Calculated properties

crystal	space group	system	method	result
Ni2AuSn2	P3m1	at 9 GPa	HSE06	average DOS within approximately ±0.2 eV of the Fermi level 0.278 states/eV per atom
ScZn3S4	Cmmm, no. 65	lattice parameters set to Mg3ScS4 values	N12	average DOS within approximately ±0.2 eV of the Fermi level 0.386 states/eV per atom
δ-Sb2Te	-	biaxially strained by +1% in the (0001) plane	BEEF-vdW	average DOS within approximately ±0.2 eV of the Fermi level 0.052 states/eV per atom; strain energy Es 1.189 meV/atom; avg. in-plane stress (+ = tension) 0.592 GPa
InNi3	Pm-3m, no. 221	-1.2% axial strain in the [001] direction	WC	average DOS within approximately ±0.2 eV of the Fermi level 1.029 states/eV per atom; average vF 2.314 10⁵ m/s; spin polarisation of the electronic states near the Fermi level -47.01 %; maximum spin magnetic moment on a single atom 0.261 μ_B